According to r2SCAN meta-GGA, a neutral Hf vacancy in HfRh3B (space group Pm-3m) (35-atom cell, from the pure elements) has a formation energy of 4.63 eV.